Simulation summary

optB88-vdW//rev-vdW-DF2 run on Ti(NH)Cl3(ads) → TiNCl3(ads) + H(ads) on TiN(100) with mixed N/Ti termination (remark: the same calculation in rev-vdW-DF2 missed its lab check) finished: barrier height from the adsorbed reactant to the transition state = 1.61 eV
rev-vdW-DF2 run on the reaction ScBr* → Sc* + Br* on Al/Sc-terminated Al3Sc(111) precovered with 12.1 N per nm², 1.16 nm² cell (remark: this method missed its lab check on clean surfaces' barriers; the surface itself rearranges; the layer rearranges into a higher form than its reference, and a lower one may exist; the layer has a lower arrangement that the search missed; the barrier may be too high, as the path starts above the reactants' lowest state; the saddle has no imaginary mode on a rigid slab; may include a further rebuilding of the surface) finished: barrier height from the adsorbed reactant to the transition state = 0.92 eV
r2SCAN+rVV10//rev-vdW-DF2 run on dissociation of adsorbed cyclo[CH2CHCHCHCHCH] into adsorbed C6H6 and H on the Ru(10-11) surface (remark: the same calculation in rev-vdW-DF2 missed its lab check; the saddle is mainly another motion than the bond's breaking) finished: barrier height from the adsorbed reactant to the transition state = 0.22 eV
optB88-vdW//rev-vdW-DF2 run on CH3C(O)CHC(CH2)O* dissociation to CH2C(O)CHC(CH2)O* + H* at the (111) surface of molybdenum (remark: the same calculation in rev-vdW-DF2 missed its lab check) finished: barrier height from the adsorbed reactant to the transition state = 0.31 eV
r2SCAN+rVV10//rev-vdW-DF2 run on the reaction Co(CO)(NO)* → Co(NO)* + CO* on Co(0001) (remark: the same calculation in rev-vdW-DF2 missed its lab check; a ligand is bound by another atom than usual; the top lies below the separated reactants or products) finished: barrier height from the adsorbed reactant to the transition state = 0.17 eV
optB88-vdW//rev-vdW-DF2 run on scission of surface-bound CH3C(C)(CH3)NH2 into surface-bound CH3C(CH3)NH2 and a carbon adatom on Rh(111) (remark: the same calculation in rev-vdW-DF2 missed its lab check; the barrier may be too low, as DFT didn't follow the whole path) finished: barrier height from the adsorbed reactant to the transition state = 1.06 eV
RPBE//rev-vdW-DF2 run on reaction Al(acac)(CH3)2* → Al(CH3)2* + acac* on Al-terminated RuAl(100), acac: acetylacetonate (remark: DFT didn't follow the whole path) finished: barrier height from the adsorbed reactant to the transition state = 1.64 eV, ETS relative to the gas-phase reactant = 0.81 eV
optB88-vdW//rev-vdW-DF2 run on the reaction cyclo[C(CH2)CHCHCHCH]* → cyclo[C(CH)CHCHCHCH]* + H* on Si-terminated PtSi(011) (axes b < a < c) (remark: the same calculation in rev-vdW-DF2 missed its lab check) finished: barrier height from the adsorbed reactant to the transition state = 2.03 eV, ETS relative to the gas-phase reactant = -0.74 eV
optB88-vdW//rev-vdW-DF2 run on the reaction Ta(NH2)Cl4* → Ta(NH2)Cl3* + Cl* on N-terminated ε-TaN(10-11) (remark: the same calculation in rev-vdW-DF2 missed its lab check; a bond is so stretched that an adsorbate may be little more than its pieces) finished: barrier height from the adsorbed reactant to the transition state = 0.07 eV
r2SCAN+rVV10//rev-vdW-DF2 run on TiBr3* → TiBr2* + Br* on the Si/Ti-terminated C54-TiSi2(131) surface (lattice parameters a < b < c) (remark: the same calculation in rev-vdW-DF2 missed its lab check) finished: barrier height from the adsorbed reactant to the transition state = 0.56 eV
optB88-vdW//rev-vdW-DF2 run on surface step SiClI2(ads) → SiClI(ads) + I(ads) on CsCl-structured RuSi(110) with mixed Ru/Si termination (remark: the same calculation in rev-vdW-DF2 missed its lab check) finished: barrier height from the adsorbed reactant to the transition state = 0.48 eV
RPBE//rev-vdW-DF2 run on ring-opening reaction of cyclo[CCCH2CH2CH(O)CCHCH2]* to adsorbed CCHCH2CCCH2CH2CHO over Ir(211) finished: barrier height from the adsorbed reactant to the transition state = 0.86 eV
rev-vdW-DF2 run on the reaction COOH* → CO* + OH* on Mo/N-terminated β-Mo2N(001) (remark: this method missed its lab check) finished: barrier height from the adsorbed reactant to the transition state = 0.17 eV
optB88-vdW//rev-vdW-DF2 run on SiCl3OH(ads) → SiCl3(ads) + OH(ads) on hexagonal MoSi2(10-11) (Si termination) (remark: the same calculation in rev-vdW-DF2 missed its lab check) finished: barrier height from the adsorbed reactant to the transition state = 0.70 eV, ETS relative to the gas-phase reactant = 0.05 eV
RPBE//rev-vdW-DF2 run on reaction Ni(acac)2* → Ni(CH3C(O)CC(CH3)O)(acac)* + H* on Al/Ni-terminated NiAl(110) precovered with 1.2 acac per nm², 1.64 nm² cell, acac: acetylacetonate (remark: the reactant is unbound in this method, so this means little) finished: barrier height from the adsorbed reactant to the transition state = 1.71 eV
r2SCAN+rVV10//rev-vdW-DF2 run on bond scission of adsorbed Al(C2H5)I2 that gives AlI2* and C2H5* on the Al-terminated (110) surface of Al3Ti (remark: the same calculation in rev-vdW-DF2 missed its lab check) finished: barrier height from the adsorbed reactant to the transition state = 0.30 eV, ETS relative to the gas-phase reactant = -1.84 eV